Te replacing Ag (Te(Ag)) in monoclinic Ag2CO3 (silver carbonate) (P2_1/m) (1 in 12) was studied in DFT-PBEsol, where its substitution energy E_sub equals 0.0 eV.
Fe replacing Ir (Fe(Ir)) in tetragonal Cs2IrClBr5 (I4mm) (1 in 4) was studied in DFT-r2SCAN, where its density of electronic states g(E) within roughly 0.4 eV on either side of the Fermi level equals 0.619 states/eV per atom, its spin polarization near E_F equals -29.18 %, its net magnetic moment of the simulation cell (spin only) equals 8.235 μB and its largest on-site spin moment equals 3.871 μB.
A (0001)-oriented surface of hexagonal IrAl3 (P6_3/mmc) (11.6 Å film) was studied in rMS-RPBEl, where its density of electronic states g(E) within roughly 0.2 eV on either side of the Fermi level equals 0.515 states/eV per atom.
monoclinic Ag5CuAu (P2/m) was studied in EAM (force field), where its G_H equals 33.69 GPa, its Young's modulus (Voigt–Reuss–Hill average) equals 91.89 GPa, its highest Gamma-point phonon wavenumber of the calculated cell equals 187.1 cm-1, its ΔH_mix relative to Ag5Cu2 (R-3m) and Ag5Au2 (R-3m) equals -32.83 meV atom⁻¹, its Voigt-Reuss-Hill Poisson ratio ν_VRH equals 0.364 and its polycrystalline longitudinal elastic wave velocity v_l equals 3.687 km/s.
orthorhombic Cs2Li4AsSb (Pmm2) was studied in DFT-r2SCAN, where its unit cell dimension a equals 4.651 Å, its lattice constant b equals 7.315 Å and its lattice parameter c equals 6.940 Å.
Ta3MoN4 (P2/m) was studied in HISS, where its calculated band-gap energy equals 0.0 eV.
Al replacing Si (Al(Si)) in orthorhombic Sc7Si2Te2 (Imm2) (1 in 6) was studied in DFT-r2SCAN, where its unit cell dimension a equals 4.027 Å, its lattice constant b equals 13.80 Å, its lattice parameter c equals 8.847 Å, its ⟨d⟩ from the doped site to its 9 NNs equals 2.936 Å and its relative variation of the volume per atom equals 0.876 %.
Within DFT-r2SCAN, a neutral Bi antisite on the Mg site (Bi(Mg)) in tetragonal Mg2BiO4 (I4_1/amd) (28-atom cell) is found to have a density of electronic states g(E) within roughly 0.4 eV on either side of the Fermi level of 0.204 states/eV per atom.
monoclinic Ta3Nb2W5 (P2/m) was studied in DFT-r2SCAN, where its unit cell dimension a equals 2.795 Å, its lattice constant b equals 4.543 Å and its lattice parameter c equals 13.23 Å.
Within DFT-r2SCAN, orthorhombic Pd17PtTe12 (Amm2) is found to have a unit cell dimension a of 7.953 Å, a lattice constant b of 11.71 Å and a lattice parameter c of 12.79 Å.
A neutral S antisite on the As site (S(As)) in monoclinic KAsS3 (P2_1) (30-atom cell) was studied in r²SCAN+D3(BJ)-ATM, where its net magnetic moment of the simulation cell (spin only) equals 1 μB and its largest on-site spin moment equals 0.240 μB.
Ta substituting for Hf (site 2 of 2) in Hf3Ti2N5 (I4/mmm) (1 in 15) was studied in DFT-HSE06 (remark: doubtful: it includes the strain energy of another functional's geometry), where its substitution energy E_sub equals 1.4 eV.